rev-vdW-DF2 gives an ordered monolayer of the carboxylic acid C7H5F9O2 (R-COOH → RCOO* + ½ H2, R = 1H,1H,2H,2H-perfluorohexyl) on bare Rh(111) (3.22 molecules per nm², 2 per cell) a number of gauche bonds in the tails of 0 per cell, a mean number of bonds to the surface of 2 per molecule and a mean bond length from the molecule's O to the surface's Rh of 2.08 Å.

rev-vdW-DF2 gives an ordered monolayer of the phosphonic acid C10H6F17O3P (R-PO(OH)2 → RPO3H* + ½ H2, R = 1H,1H,2H,2H-perfluorodecyl) on clean aluminum (111) surface (packing density 2.42 molecules/nm², 1 per supercell) a number of gauche bonds in the tails of 0 per cell, a mean number of bonds to the surface of 2 per molecule and a mean bond length from the molecule's O to the surface's Al of 1.93 Å.

rev-vdW-DF2 predicts that an ordered monolayer of the carboxylic acid C11H5F17O2 (R-COOH → RCOO* + ½ H2, R = 1H,1H,2H,2H-perfluorodecyl) on Ta-terminated (0001) face of θ-TaN (packing density 3.84 molecules/nm², 2 per supercell) (remark: a carboxylate has bent over, and binds through its carbon too) has a number of gauche bonds in the tails of 2 per cell, a mean number of bonds to the surface of 9 per molecule, a mean bond length from the molecule's O to the surface's Ta of 2.28 Å and a mean bond length from the molecule's C to the surface's Ta of 2.47 Å.

rev-vdW-DF2 gives an ordered monolayer of the silanetriol C8H20O3Si (O-H* + R-Si(OH)3 → O-Si(OH)2R* + H2O, R = octyl) on hydroxylated rutile SnO2(110), with 4.7 terminal OH and 4.7 bridging OH per nm² (packing density 4.66 molecules/nm², 2 per supercell) (remark: sensitive to the slab's thickness; the silanes aren't cross-linked) a number of gauche bonds in the tails of 0 per cell, a mean number of bonds to the surface of 1 per molecule and a mean bond length from the molecule's Si to the surface's O of 1.69 Å.

rev-vdW-DF2 gives an ordered monolayer of the phosphonic acid C11H26NO3P (R-PO(OH)2 → RPO3H* + ½ H2, R = 11-aminoundecyl) on clean tungsten (110) surface (packing density 4.72 molecules/nm², 1 per supercell) a number of gauche bonds in the tails of 0 per cell, a mean number of bonds to the surface of 3 per molecule and a mean bond length from the molecule's O to the surface's W of 2.27 Å.

rev-vdW-DF2 gives an ordered monolayer of the alcohol C8H18O (R-OH → RO* + H*, R = octyl, H* on a surface anion) on adsorbate-free monoclinic ZrO2(-111) surface (packing density 2.25 molecules/nm², 1 per supercell) a number of gauche bonds in the tails of 0 per cell, a mean number of bonds to the surface of 1 per molecule and a bond length from the molecule's O to the surface's Zr of 2.01 Å.

rev-vdW-DF2 predicts that an ordered monolayer of the carboxylic acid C13H26O2 (R-COOH → RCOO* + H*, R = dodecyl, H* on a surface anion) on bare hexagonal La2O3(0001) (2.99 molecules per nm², 2 per cell) (remark: includes a rearrangement of the surface) has a number of gauche bonds in the tails of 0 per cell, a mean number of bonds to the surface of 4 per molecule and a mean bond length from the molecule's O to the surface's La of 2.78 Å.

rev-vdW-DF2 predicts that an ordered monolayer of the thiol C11H25NS (R-SH → RS* + ½ H2, R = 11-aminoundecyl) on bare (110)-oriented RuAl surface (packing density 5.32 molecules/nm², 2 per supercell) (remark: r2SCAN+rVV10's magnetism here may be an artefact) has a number of gauche bonds in the tails of 0 per cell, a mean number of bonds to the surface of 2 per molecule and a mean bond length from the molecule's S to the surface's Ru of 2.35 Å.